First-principles data

| formula | symmetry | case | experiment | theory | remark | result |
|---|---|---|---|---|---|---|
| BeCd$_2$O$_3$ | Cmc2$_1$ | (110)-oriented surface, 10.0 Å thick layer | - | r2SCAN+D3(BJ)-ATM | - | CBM depth below vacuum 4.87 eV |
| GaF$_3$ | Cmcm | - | GaF3 (R-3c): band gap 9.8 eV | evGW@r2SCAN | - | computed width of the largest electronic gap close to E$_F$ 11.29 eV; computed HOMO-LUMO energy gap ΔE$_{HL}$ 11.29 eV |
| Pb$_4$SSe$_3$ | P4/mmm | neutral Se antisite on the Pb site (next to 4 S and 2 Se), 32-atom simulation cell | - | DFT-LDA | doubtful | net spin magnetic moment per cell 0.211 Bohr magnetons; highest spin magnetic moment among all atomic sites 0.137 Bohr magnetons |
| BaSr3Ca2Tc2O12 | P-4 | - | - | MS1 | doubtful: it includes the strain energy of another functional's geometry | heat of formation -2.48 eV atom⁻¹ |
| irarsite (IrAsS) | P2$_1$3 | - | - | GGA-PBEsol | - | isotropic aggregate V$_P$ 5.815 km/s; transverse elastic wave velocity in the polycrystal 3.396 km/s; elastic Debye temperature θ$_D$ 444.6 K |
| YCuP | P$\bar{6}$m2 | (11$\bar{2}$0)-oriented surface, 7.8 Å thick layer | - | HISS | - | computed E$_g$ 0.00 eV |
| La$_6$Ag$_5$Al | Cmmm | (100)-oriented surface, 7.9 Å thick layer | - | GGA-PBEsol | - | surface energy γ 0.89 J/m² |
| C15 Mg$_2$Th | - | neutral B interstitial defect, Mg-rich case, periodic cell with 24 atoms | - | PET-OMat-S (machine-learned potential) | - | formation enthalpy 1.02 eV |
| Sn$_2$Ge$_3$Se$_4$Te | Cm | neutral Se antisite on the Sn site (next to 4 Se and 2 Te), 30-atom supercell, referenced to the pure elements | - | HSE06 hybrid DFT | doubtful: it includes the strain energy of another functional's geometry | formation enthalpy 1.61 eV |
| Sr3Mg2 | P4/mbm | - | - | r2SCAN+SOC | - | density of electronic states g(E) within roughly 0.4 eV on either side of the Fermi level 1.008 states/eV per atom |
| Zn$_2$Ti$_3$O$_8$ | C2/m | neutral Ti vacancy defect (site 1 of 2), 26-atom simulation cell | - | GGA-PBEsol | - | net spin magnetic moment per cell 4 Bohr magnetons; highest spin magnetic moment among all atomic sites 0.558 Bohr magnetons |
| Au$_2$AgZn | P4/mmm | (110)-oriented surface, 6.3 Å thick layer | - | HSE12s | - | computed E$_g$ 0.00 eV |